DFT results

Task: estimate the r²SCAN+D3(BJ) result for SrBi2HfO6 in R3 (remark: without LO-TO splitting).
Answer: top zone-centre optical mode 636 cm⁻¹

Q: What does PET-OMAD-S (machine-learned potential) give for Ag3PS4 in P-43m?
A: The longitudinal wave velocity of the polycrystalline aggregate is 4.307 km s⁻¹, the polycrystalline transverse sound velocity is 1.970 km s⁻¹ and the Debye temperature (elastic) is 240.0 K.

Task: estimate the PBEsol+SOC result for CoPb2I6 in C2/m.
Answer: maximum local spin moment 2.328 μ_B and magnitude of the largest atomic orbital magnetic moment 0.267 μ_B

Task: estimate the AM05 result for NaLi2BrI2 in I4/mmm (pressure: 4 GPa).
Answer: lowest optical phonon frequency at Γ (imaginary shown as negative) 47.07 cm⁻¹, ε∞ (isotropic average) 4.031, directionally averaged long-wavelength refractive index 2.008 and optical anisotropy Δn (ne − no) -0.032

Q: What does GGA-PBEsol give for ScRh2NiB in P4/mmm?
A: The lowest optical phonon frequency at Γ (imaginary shown as negative) is 109.5 cm⁻¹.

Q: What does HSE give for Li2SiSe3 in Imm2 (remark: without LO-TO splitting)?
A: The top zone-centre optical mode is 487 cm⁻¹.

Task: estimate the GGA-PBEsol result for Sr4CdCuP2As2 in Pm.
Answer: cell volume per atom 27.3 Å³/atom

Q: What does r²SCAN give for Pd5Zn in P-62m?
A: The basal-plane ρe-ph at 300 K is 21.02 micro-ohm cm, the phonon contribution to the c-axis resistivity at 300 K is 36.83 micro-ohm cm, the electron-phonon coupling parameter is 0.247 and the electron mean free path λ (300 K) is 7.385 nm.

Q: What does GGA-PBEsol give for IrRhCdGa in F-43m?
A: The E_form is -0.20 eV/atom.

Q: What does TASK give for MgAg2SnS4 in I-42m?
A: The mh* (harmonic average over directions) is 0.636 mₑ.

Q: What does r²SCAN give for ScAsO4 in Pbcn?
A: The E_form is -2.40 eV/atom.

Q: What does r²SCAN give for LaAsO3 in R3m?
A: The unit-cell edge length a is 6.464 angstrom, the crystal density is 4.340 g cm⁻³ and the mean nearest-neighbor separation is 1.901 angstrom.

Q: What does PBE0 give for LaCoH6 in R-3m (-0.5% biaxial strain parallel to (0001))?
A: The theoretical VBM–CBM gap is 3.83 eV.

In experiments on unstrained TiS2 (C6, P-3m1), the optical gap is 0.7 eV (298 K, Ti1+xS2, x near 0).
Task: estimate the HSE06+D3(BJ) result for 1T-TiS2 in P-3m1 (+3.6% shear strain between [1-100] and [11-20]) (remark: doubtful).
Answer: theoretical VBM–CBM gap 0.21 eV

Task: estimate the GGA-PBEsol result for MoRuHg in I4mm.
Answer: elastic stiffness coefficient c13 134.9 GPa, elastic stiffness coefficient c33 225.5 GPa, elastic stiffness coefficient c44 78.17 GPa, Poisson's ratio νH in the Hill approximation 0.301, longitudinal wave velocity of the polycrystalline aggregate 4.554 km s⁻¹ and polycrystalline transverse sound velocity 2.428 km s⁻¹

Q: What does rVV10 give for SeAsPO6F2 in P3?
A: The compression modulus is 29 GPa.

Q: What does r²SCAN give for RbGdIn2I6 in R3?
A: The elastic stiffness coefficient c33 is 10.79 GPa, the elastic stiffness coefficient c44 is 4.43 GPa, the maximum local spin moment is 7.034 μ_B, the Poisson's ratio νH in the Hill approximation is 0.419, the longitudinal wave velocity of the polycrystalline aggregate is 1.762 km s⁻¹ and the polycrystalline transverse sound velocity is 0.659 km s⁻¹.

Task: estimate the GAM result for Ti3MgC in Pm-3m.
Answer: Poisson's ratio νH in the Hill approximation 0.195, longitudinal wave velocity of the polycrystalline aggregate 8.223 km s⁻¹, polycrystalline transverse sound velocity 5.060 km s⁻¹ and Debye temperature (elastic) 669.9 K

Task: estimate the DFT-LDA result for Ag2Se in Cmcm.
Answer: electronic density of states near the Fermi level (within about 0.2 eV) 0.169 states/eV per atom

Q: What does PET-OMAD-S (machine-learned potential) give for Ti2NbAl5 in I4/mmm?
A: The elastic stiffness coefficient c44 is 97.74 GPa, the Poisson's ratio νH in the Hill approximation is 0.228, the longitudinal wave velocity of the polycrystalline aggregate is 7.033 km s⁻¹, the polycrystalline transverse sound velocity is 4.174 km s⁻¹ and the Debye temperature (elastic) is 550.4 K.

Task: estimate the r²SCAN result for MgZnGeO4 in Imma.
Answer: E_form -2.15 eV/atom

Task: estimate the DFT-LDA result for ZnBiI in Cmcm (under uniaxial strain of -1.6% in the [001] direction).
Answer: cell volume per atom 34.0 Å³/atom

Task: estimate the GGA-PBEsol result for LaTaNi2Ge2 in P-3m1.
Answer: E_form -0.65 eV/atom

Task: estimate the rev-vdW-DF2 result for Ba2V2O7 in C2/m.
Answer: cell volume per atom 18.2 Å³/atom

Task: estimate the r²SCAN result for PtPdAgMg in Pmmm.
Answer: ρ(300 K) 4.5 micro-ohm cm

Task: estimate the GGA-PBEsol result for Ti4TaPd3 in P4/mmm (remark: without LO-TO splitting).
Answer: top zone-centre optical mode 249 cm⁻¹

Task: estimate the HSEsol result for Co4In3Ge in Pmmm.
Answer: theoretical VBM–CBM gap 0.00 eV

Q: What does GGA-PBEsol give for Cd2AlAsN4 in Pmn21?
A: The compression modulus is 154 GPa.

Task: estimate the HISS result for RbBa2O6At in R-3.
Answer: theoretical smallest valence-to-conduction band gap at the same k-point 4.635 eV

Q: What does HISS give for Ti6Al2C in P4/mmm (on the lattice of Ti6Ga2C)?
A: The theoretical VBM–CBM gap is 0.00 eV.

Task: estimate the r²SCAN result for MgMn3SeSTe2 in Pm (lattice parameters set to MgCd3SeSTe2 values).
Answer: net spin moment 1.88 μ_B/atom

Task: estimate the r²SCAN+rVV10 result for SnSb2Te4 in R-3m (-1.2% biaxial strain parallel to (0001)).
Answer: out-of-plane strain normal to (0001) 1.315 %